Calculated properties

crystal; space group; case; functional; Bader charge of the Y atom (defect charge 0) [e]
Ga7AlAs8; F-43m; Y on Al's site, an ordered alloy; r²SCAN; 1.78